rock salt AlN with Sr on 8.33% of the cation sites and Sn on 8.33% of the cation sites (stress-free, one quasi-random Al40Sr4Sn4N48 cell) was studied in PBEsol (remark: the same calculation in r2SCAN+rVV10 missed its lab check), where its total energy difference with respect to the wurtzite phase equals 341.9 meV per formula unit.
Sc-doped rocksalt Zn0.67Mg0.33O with Sc on 8.33% of cation sites and charge-compensating cation vacancies on 4.17% (unstressed, disorder represented by a single Zn26Mg16Sc4O48 quasirandom cell) was studied in PBEsol (remark: the same calculation in r2SCAN+rVV10 missed its lab check), where its total energy difference with respect to the wurtzite phase equals -14.3 meV per formula unit.
layered hexagonal ZnS doped with 8.33 cat% Ca, held flat (unstressed, disorder represented by a single Zn44Ca4S48 quasirandom cell) was studied in PBEsol (remark: not checked against measurements), where its total energy difference with respect to the wurtzite phase equals 280.7 meV per formula unit.
layered hexagonal phase of Al0.75Sc0.25N containing magnesium at 2.08% and silicon at 2.08% of the cation sites, constrained to stay flat (unstressed, disorder represented by a single Al34Sc12SiMgN48 quasirandom cell) was studied in r²SCAN (remark: not checked against measurements), where its total energy difference with respect to the wurtzite phase equals 124.8 meV per formula unit.
ZB GaN containing 8.33% beryllium and 8.33% hafnium (cation basis) (unstressed, disorder represented by a single Ga40Be4Hf4N48 quasirandom cell) was studied in r²SCAN (remark: not checked against measurements), where its total energy difference with respect to the wurtzite phase equals 7.4 meV per formula unit.
zinc blende GaN with Cr on 16.7% of the cation sites (stress-free, one quasi-random Ga40Cr8N48 cell) was studied in r2SCAN+rVV10 (remark: not checked against measurements; a structure has almost no gap, so the k-mesh may be too coarse), where its total energy difference with respect to the wurtzite phase equals -1.2 meV per formula unit.
(Ca, Sn)-codoped AlN in the rocksalt structure (4.17% and 4.17% of cation sites, respectively) (unstressed, disorder represented by a single Al44Ca2Sn2N48 quasirandom cell) was studied in HSE06 on r2SCAN+rVV10 geometries (remark: the same calculation in r2SCAN+rVV10 missed its lab check), where its total energy difference with respect to the wurtzite phase equals 338.3 meV per formula unit.
Within HSE06 on r2SCAN+rVV10 geometries, Ga-doped rocksalt ZnO with Ga on 8.33% of cation sites and charge-compensating cation vacancies on 4.17% (unstressed, disorder represented by a single Zn42Ga4O48 quasirandom cell) (remark: the same calculation in r2SCAN+rVV10 missed its lab check) is found to have a total energy difference with respect to the wurtzite phase of 211.0 meV per formula unit.
Within HSE06 on r2SCAN+rVV10 geometries, layered hexagonal phase of ZnO containing sodium at 16.7% and indium at 16.7% of the cation sites, constrained to stay flat (unstressed, disorder represented by a single Zn32Na8In8O48 quasirandom cell) (remark: not checked against measurements) is found to have a total energy difference with respect to the wurtzite phase of 48.8 meV per formula unit.
Within PBEsol, (Mg, W)-codoped GaN in the rocksalt structure (12.5% and 4.17% of cation sites, respectively) (unstressed, disorder represented by a single Ga40Mg6W2N48 quasirandom cell) (remark: the same calculation in r2SCAN+rVV10 missed its lab check) is found to have a total energy difference with respect to the wurtzite phase of 590.7 meV per formula unit.
(Zn, Si)-codoped Al0.67Sc0.33N in the rocksalt structure (8.33% and 8.33% of cation sites, respectively) (unstressed, disorder represented by a single Al24Sc16Si4Zn4N48 quasirandom cell) was studied in HSE06 on r2SCAN+rVV10 geometries (remark: the same calculation in r2SCAN+rVV10 missed its lab check), where its total energy difference with respect to the wurtzite phase equals 195.1 meV per formula unit.
Within PBEsol, rock salt Zn0.67Mg0.33O with Sc on 4.17% of the cation sites and compensating vacancies on 2.08% of the cation sites (stress-free, one quasi-random Zn29Mg16Sc2O48 cell) (remark: the same calculation in r2SCAN+rVV10 missed its lab check) is found to have a total energy difference with respect to the wurtzite phase of 25.6 meV per formula unit.
ZB AlN containing 12.5% lithium and 12.5% phosphorus (cation basis) (unstressed, disorder represented by a single Al36Li6P6N48 quasirandom cell) was studied in r²SCAN (remark: not checked against measurements), where its total energy difference with respect to the wurtzite phase equals -91.5 meV per formula unit.
Within r²SCAN, (Ca, Sn)-codoped AlN in the rocksalt structure (16.7% and 16.7% of cation sites, respectively) (unstressed, disorder represented by a single Al32Ca8Sn8N48 quasirandom cell) (remark: the same calculation in r2SCAN+rVV10 missed its lab check) is found to have a total energy difference with respect to the wurtzite phase of 372.3 meV per formula unit.
Within LDA, ZB ZnO containing 8.33% lithium and 8.33% boron (cation basis) (unstressed, disorder represented by a single Zn40Li4B4O48 quasirandom cell) (remark: not checked against measurements) is found to have a total energy difference with respect to the wurtzite phase of -25.2 meV per formula unit.
ZB Al0.75Sc0.25N containing 8.33% zinc and 8.33% titanium (cation basis) (unstressed, disorder represented by a single Al28Sc12Ti4Zn4N48 quasirandom cell) was studied in r²SCAN (remark: not checked against measurements), where its total energy difference with respect to the wurtzite phase equals 96.2 meV per formula unit.
Zr-substituted Zn0.67Mg0.33O in the zinc blende structure, 2.08% of cation sites, charge-balanced by empty cation sites (2.08% of cation sites) (unstressed, disorder represented by a single Zn30Mg16ZrO48 quasirandom cell) was studied in r²SCAN (remark: not checked against measurements), where its total energy difference with respect to the wurtzite phase equals 42.4 meV per formula unit.
gallium-doped, cation-deficient Zn0.67Mg0.33O, hexagonal BN-like polymorph with planarity enforced, 4.17% dopant and 2.08% compensating vacancies on cation sites (unstressed, disorder represented by a single Zn29Mg16Ga2O48 quasirandom cell) was studied in r2SCAN+rVV10 (remark: not checked against measurements), where its total energy difference with respect to the wurtzite phase equals 24.8 meV per formula unit.
layered h-Zn0.67Mg0.33O (constrained flat) with 8.33 cat.% Na and charge-compensating oxygen vacancies (4.17% of O sites) (unstressed, disorder represented by a single Zn28Mg16Na4O46 quasirandom cell) was studied in r²SCAN (remark: not checked against measurements), where its total energy difference with respect to the wurtzite phase equals 45.2 meV per formula unit.
(Sr, Hf)-codoped AlN in the rocksalt structure (8.33% and 8.33% of cation sites, respectively) (unstressed, disorder represented by a single Al40Sr4Hf4N48 quasirandom cell) was studied in PBEsol (remark: the same calculation in r2SCAN+rVV10 missed its lab check), where its total energy difference with respect to the wurtzite phase equals 284.6 meV per formula unit.
rocksalt Al0.67Sc0.33N co-doped with 2.08% Si on the cation sublattice and 2.08% C on the anion sublattice (unstressed, disorder represented by a single Al31Sc16SiCN47 quasirandom cell) was studied in LDA (remark: the same calculation in r2SCAN+rVV10 missed its lab check), where its total energy difference with respect to the wurtzite phase equals 27.1 meV per formula unit.
zinc blende GaN with Zn on 25% of the cation sites and Ge on 25% of the cation sites (stress-free, one quasi-random Ga24Zn12Ge12N48 cell) was studied in HSE06 on r2SCAN+rVV10 geometries (remark: not checked against measurements), where its total energy difference with respect to the wurtzite phase equals 6.5 meV per formula unit.
Within PBEsol, In-doped rocksalt Zn0.67Mg0.33O with In on 4.17% of cation sites and charge-compensating cation vacancies on 2.08% (unstressed, disorder represented by a single Zn29Mg16In2O48 quasirandom cell) (remark: the same calculation in r2SCAN+rVV10 missed its lab check) is found to have a total energy difference with respect to the wurtzite phase of 38.4 meV per formula unit.
Within r2SCAN+rVV10, layered hexagonal phase of ZnO containing sodium at 4.17% and yttrium at 4.17% of the cation sites, constrained to stay flat (unstressed, disorder represented by a single Zn44Na2Y2O48 quasirandom cell) (remark: not checked against measurements) is found to have a total energy difference with respect to the wurtzite phase of 84.4 meV per formula unit.
Within r²SCAN, layered hexagonal (held flat) GaN with Nd on 25% of the cation sites (stress-free, one quasi-random Ga36Nd12N48 cell) (remark: not checked against measurements) is found to have a total energy difference with respect to the wurtzite phase of 365.2 meV per formula unit.
Within PBEsol, (Ca, Ge)-codoped AlN in the rocksalt structure (16.7% and 16.7% of cation sites, respectively) (unstressed, disorder represented by a single Al32Ca8Ge8N48 quasirandom cell) (remark: the same calculation in r2SCAN+rVV10 missed its lab check) is found to have a total energy difference with respect to the wurtzite phase of 332.4 meV per formula unit.
Within HSE06 on r2SCAN+rVV10 geometries, layered hexagonal phase of GaN containing lithium at 12.5% and zirconium at 25% of the cation sites, constrained to stay flat (unstressed, disorder represented by a single Ga30Zr12Li6N48 quasirandom cell) (remark: not checked against measurements) is found to have a total energy difference with respect to the wurtzite phase of 146.3 meV per formula unit.
ZB AlN containing 12.5% lithium and 25% silicon (cation basis) (unstressed, disorder represented by a single Al30Si12Li6N48 quasirandom cell) was studied in r2SCAN+rVV10 (remark: not checked against measurements), where its total energy difference with respect to the wurtzite phase equals 80.1 meV per formula unit.
Within LDA, layered hexagonal phase of AlN containing strontium at 12.5% and hafnium at 12.5% of the cation sites, constrained to stay flat (unstressed, disorder represented by a single Al36Sr6Hf6N48 quasirandom cell) (remark: not checked against measurements) is found to have a total energy difference with respect to the wurtzite phase of 160.5 meV per formula unit.
Within r²SCAN, layered hexagonal phase of GaN containing lithium at 8.33% and phosphorus at 8.33% of the cation sites, constrained to stay flat (unstressed, disorder represented by a single Ga40Li4P4N48 quasirandom cell) (remark: not checked against measurements) is found to have a total energy difference with respect to the wurtzite phase of 368.0 meV per formula unit.
Within r2SCAN+rVV10, (Mg, Si)-codoped Al0.67Sc0.33N in the rocksalt structure (4.17% and 4.17% of cation sites, respectively) (unstressed, disorder represented by a single Al28Sc16Si2Mg2N48 quasirandom cell) (remark: this method missed its lab check) is found to have a total energy difference with respect to the wurtzite phase of 111.9 meV per formula unit.
layered hexagonal phase of Al0.75Sc0.25N containing zinc at 4.17% and hafnium at 4.17% of the cation sites, constrained to stay flat (unstressed, disorder represented by a single Al32Sc12Hf2Zn2N48 quasirandom cell) was studied in LDA (remark: not checked against measurements), where its total energy difference with respect to the wurtzite phase equals 52.1 meV per formula unit.